| formula | system | theory | remark | result |
|---|---|---|---|---|
| TiN(111) ending in a complete oxygen layer at the would-be nitrogen sites, with every third O atom bonded to H | reaction O-[C5H13O2Si]* + MoO2Cl2 → O-MoO2Cl* + [C5H13O2Si]Cl at a full inhibitor layer of trimethoxy(propyl)silane (bound by Si(nPr)(OMe)3 + H* → SiC5H13O2* + CH4O; 1.8 per nm²), slab cell with a surface area of 1.62 nm² | rev-vdW-DF2//r²SCAN+rVV10 | not checked against measurements; a surface atom is drawn up, over an unknown barrier; from a constrained structure, not a true saddle; other bonds change too | ΔE$_{TS}$ (vs. separated reactants) 0.43 eV |
| amorphous Si$_{3}$N$_{4}$ with surface densities of 4.3 NH$_{2}$ and 4.3 NH per nm² | reaction [CH3O3S]* + HfCp(NMe2)3 → NMe2* + [CH3O3S]Hf(C5H5)(NMe2)2 (HfCp(NMe2)3 = (cyclopentadienyl)tris(dimethylamido)hafnium) at a full inhibitor layer of methanesulfonic acid (bound by MeSO3H + NH2* → CH3SO3* + NH3; 3.4 per nm²), slab cell with a surface area of 1.16 nm² | optB88-vdW//r²SCAN+rVV10 | not checked against measurements; from a constrained structure, not a true saddle; its edge-sharing tetrahedra may be unusually reactive; one patch of a glass that a learned potential made; the slab has a lower form | ΔE$_{TS}$ (vs. separated reactants) 3.22 eV; activation energy from the adsorbed state 4.24 eV |
| a-SiO$_{2}$ (4.1 OH/nm²) | reaction [C5H9O2]* + Ru(tmm)(CO)3 → [C5H9O2]Ru(tmm)(CO)2* + CO (Ru(tmm)(CO)3 = tricarbonyl(trimethylenemethane)ruthenium) at a full inhibitor layer of pivalic acid (bound by tBuCOOH + OH* → C5H9O2* + H2O; 2.8 per nm²), slab cell with a surface area of 1.45 nm² | rev-vdW-DF2//r²SCAN+rVV10 | not checked against measurements; an unconfirmed saddle; one patch of a glass that a learned potential made; the slab has a lower form | ΔE$_{TS}$ (vs. separated reactants) 1.57 eV; activation energy from the adsorbed state 2.12 eV |
| clean (0001) facet of Ru | reaction [C2H5O]* + Hf(NMe2)4 → NMe2* + [C2H5O]Hf(NMe2)3 (Hf(NMe2)4 = tetrakis(dimethylamido)hafnium) at a full inhibitor layer of ethanol (bound by EtOH → C2H5O* + ½ H2; 5.7 per nm²), less one molecule per cell,, slab cell with a surface area of 1.57 nm² | optB88-vdW//r²SCAN+rVV10 | not checked against measurements; from a constrained structure, not a true saddle; the top may be a constrained point on the way into the layer | ΔE$_{TS}$ (vs. separated reactants) 0.58 eV |
| a-Al$_{2}$O$_{3}$ (7.2 OH/nm²) | reaction O-H* + AlMe2(OiPr) → O-AlMe(OiPr)* + CH4 (AlMe2(OiPr) = isopropoxodimethylaluminium) at a full inhibitor layer of acetylacetone (enol) (bound by Hacac + OH* → C5H7O2* + H2O; 3.6 per nm²), less one molecule per cell,, slab cell with a surface area of 1.11 nm² | HSE06-D3(BJ)//r²SCAN+rVV10 | not checked against measurements; one patch of a glass that a learned potential made; the slab has a lower form | ΔE$_{TS}$ (vs. separated reactants) -0.31 eV; activation energy from the adsorbed state 1.03 eV; shift of the transition-state energy by the inhibitor, inhibited less uninhibited surface, each at its best site 1.57 eV; reaction energy with the products still adsorbed, referenced to the separated reactants -1.43 eV; reaction energy from the separated reactants to the separated products -1.45 eV |
| clean (110) facet of W | reaction MoCl5 → MoCl5* (between the inhibitors) at a full inhibitor layer of C6H6 (bound by C6H6 → C6H5* + ½ H2; 2.7 per nm²), slab cell with a surface area of 1.48 nm² | r²SCAN+rVV10 | not checked against measurements; the inhibitors move aside, over an unknown barrier; the top may be a constrained point on the way into the layer | ΔE$_{TS}$ (vs. separated reactants) -0.87 eV |
| clean (110) facet of Mo | reaction AlEt3 → C6H14Al* + H* (by C-H scission; AlEt3 = triethylaluminium) at a full inhibitor layer of butanethiol (bound by BuSH → C4H9S* + ½ H2; 5.9 per nm²), slab cell with a surface area of 1.54 nm² | rev-vdW-DF2//r²SCAN+rVV10 | not checked against measurements; a structure isn't fully relaxed; from a constrained structure, not a true saddle; the inhibitors move aside, over an unknown barrier | ΔE$_{TS}$ (vs. separated reactants) 2.76 eV; activation energy from the adsorbed state 3.25 eV; shift of the transition-state energy by the inhibitor, inhibited less uninhibited surface, each at its best site 4.61 eV |
| bare Cu(111) | reaction [C4H9S]* + RuCp2 → C5H5* + [C4H9S]Ru(C5H5) (RuCp2 = bis(cyclopentadienyl)ruthenium) at a full inhibitor layer of butanethiol (bound by BuSH → C4H9S* + ½ H2; 6.1 per nm²), less one molecule per cell,, 1.48 nm² cell | rev-vdW-DF2//r²SCAN+rVV10 | not checked against measurements; from a constrained structure, not a true saddle; the products lie above the transition state; the top may be a constrained point on the way into the layer | ΔE$_{TS}$ (vs. separated reactants) 2.32 eV |
| a-HfO$_{2}$ (6.7 OH/nm²) | reaction O-[C3H9Si]* + Hf(MeCp)2Me2 → O-Hf(MeCp)2Me* + [C3H9Si]Me (Hf(MeCp)2Me2 = dimethylbis(methylcyclopentadienyl)hafnium) at a full inhibitor layer of (dimethylamino)trimethylsilane (bound by SiMe3(NMe2) + H* → SiC3H9* + C2H7N; 2.5 per nm²), slab cell with a surface area of 1.19 nm² | r²SCAN+rVV10 | not checked against measurements; from a constrained structure, not a true saddle; one patch of a glass that a learned potential made | ΔE$_{TS}$ (vs. separated reactants) 3.00 eV; activation energy from the adsorbed state 3.74 eV |
| a-Ta$_{2}$O$_{5}$ (4.7 OH/nm²) | reaction Ru(tmm)(CO)3 → Ru(tmm)(CO)2* + CO (Ru(tmm)(CO)3 = tricarbonyl(trimethylenemethane)ruthenium) at a full inhibitor layer of ethanol (bound by EtOH + OH* → C2H5O* + H2O; 4.7 per nm²), less one molecule per cell,, slab cell with a surface area of 1.27 nm² | rev-vdW-DF2//r²SCAN+rVV10 | not checked against measurements; a higher saddle may lie on the way; from a constrained structure, not a true saddle; one patch of a glass that a learned potential made; the constraint may raise the top; the slab has a lower form | ΔE$_{TS}$ (vs. separated reactants) 3.00 eV; activation energy from the adsorbed state 3.54 eV; shift of the transition-state energy by the inhibitor, inhibited less uninhibited surface, each at its best site 2.12 eV |
| disordered RuO$_{2}$ layer on Ru(0001), with 3.8 OH per nm² (a model of ruthenium's native oxide) | reaction HfCl4 → HfCl3* + Cl* at a full inhibitor layer of bis(dimethylamino)dimethylsilane (bound by SiMe2(NMe2)2 + H* → SiC4H12N* + C2H7N; 1.9 per nm²), less one molecule per cell,, slab cell with a surface area of 1.57 nm² | rev-vdW-DF2//r²SCAN+rVV10 | not checked against measurements; its electronic state is in doubt; one patch of a glass that a learned potential made | ΔE$_{TS}$ (vs. separated reactants) -1.70 eV; activation energy from the adsorbed state 0.03 eV; shift of the transition-state energy by the inhibitor, inhibited less uninhibited surface, each at its best site -0.06 eV; reaction energy with the products still adsorbed, referenced to the separated reactants -2.63 eV |
| bare cubic TaN(100), distorted | reaction Ru(dmpd)2 → C14H21Ru* + H* (by C-H scission, on the surface's metal atoms; Ru(dmpd)2 = bis(2,4-dimethylpentadienyl)ruthenium), slab cell with a surface area of 1.54 nm² | rev-vdW-DF2//r²SCAN+rVV10 | r2SCAN+rVV10 missed its lab check on barriers; its electronic state is in doubt; other bonds change too; the ideal slab's distortion is peculiar to this cell | ΔE$_{TS}$ (vs. separated reactants) -3.32 eV |
| porous organosilica glass (SiCOH) with Me/Si = 2/3 (simulation cell: Si$_{27}$C$_{18}$O$_{45}$H$_{54}$) | reaction Si-O + HF → Si-F + H-O of one molecule with one Si-O bond, one bond selected for low E$_{TS}$, r = 1.62 Å, θ(Si–O–Si) = 136°, nearest neighbors of attacked Si: 3 O and 1 C, of leaving O: 2 Si | r²SCAN+rVV10 | barely checked against measurements; the glass is a bond-switching model; probably about 0.2 eV too low, to judge by coupled cluster on molecules; the highest of 2 saddles | reaction barrier measured from the free molecule and the empty glass 0.61 eV; activation energy relative to the molecule's lowest-energy state next to the bond 1.10 eV |